CrVO4-type FePO₄ was studied in r2SCAN+U, where its rms displacement of Fe along the a axis at 298 K equals 0.081 angstrom, its square root of the b-axis mean-square displacement of Fe at 298 K equals 0.065 angstrom, its rms displacement of Fe along c at 298 K equals 0.068 angstrom, its rms displacement of P along the a axis at 298 K equals 0.056 angstrom, its square root of the b-axis mean-square displacement of P at 298 K equals 0.057 angstrom and its rms displacement of P along c at 298 K equals 0.066 angstrom. monoclinic CuNiFe₄O₈ in C2/m was studied in r2SCAN+U, where its rms displacement of Cu along the a axis at 298 K equals 0.070 angstrom, its square root of the b-axis mean-square displacement of Cu at 298 K equals 0.065 angstrom, its rms displacement of Cu along c at 298 K equals 0.065 angstrom, its rms displacement of Ni along the a axis at 298 K equals 0.069 angstrom, its square root of the b-axis mean-square displacement of Ni at 298 K equals 0.067 angstrom and its rms displacement of Ni along c at 298 K equals 0.063 angstrom. trigonal Ba₃ZnNb₂O₉ in P-3m1 was studied in r²SCAN, where its rms displacement of Ba along c at 298 K equals 0.078 angstrom, its root mean square atomic displacement (Ba, ⊥ c, 298 K) equals 0.079 angstrom, its rms displacement of Zn along c at 298 K equals 0.080 angstrom, its root mean square atomic displacement (Zn, ⊥ c, 298 K) equals 0.080 angstrom, its rms displacement of Nb along c at 298 K equals 0.055 angstrom and its root mean square atomic displacement (Nb, ⊥ c, 298 K) equals 0.059 angstrom. Within r2SCAN+U, orthorhombic Mg₃CoO₄ in Cmmm is found to have an rms displacement of Mg along the a axis at 298 K of 0.064 angstrom, a square root of the b-axis mean-square displacement of Mg at 298 K of 0.064 angstrom, an rms displacement of Mg along c at 298 K of 0.064 angstrom, an rms displacement of Co along the a axis at 298 K of 0.062 angstrom, a square root of the b-axis mean-square displacement of Co at 298 K of 0.061 angstrom and an rms displacement of Co along c at 298 K of 0.061 angstrom. tetragonal YPd₂Ge₂ in I4/mmm was studied in r²SCAN, where its rms displacement of Y along c at 298 K equals 0.095 angstrom, its root mean square atomic displacement (Y, ⊥ c, 298 K) equals 0.089 angstrom, its rms displacement of Pd along c at 298 K equals 0.103 angstrom, its root mean square atomic displacement (Pd, ⊥ c, 298 K) equals 0.096 angstrom, its rms displacement of Ge along c at 298 K equals 0.087 angstrom and its root mean square atomic displacement (Ge, ⊥ c, 298 K) equals 0.093 angstrom. Within r²SCAN, beta-Al2TiO5 in Cmcm is found to have an rms displacement of O along the a axis at 298 K of 0.074 angstrom, a square root of the b-axis mean-square displacement of O at 298 K of 0.065 angstrom and an rms displacement of O along c at 298 K of 0.070 angstrom. BiB2O4F in P32 was studied in r²SCAN, where its rms displacement of F along c at 298 K equals 0.108 angstrom and its root mean square atomic displacement (F, ⊥ c, 298 K) equals 0.121 angstrom. Within r²SCAN, triclinic SrRuF₆ in P-1 is found to have an rms displacement of F along the a axis at 298 K of 0.121 angstrom, a square root of the b-axis mean-square displacement of F at 298 K of 0.120 angstrom and an rms displacement of F along c at 298 K of 0.125 angstrom.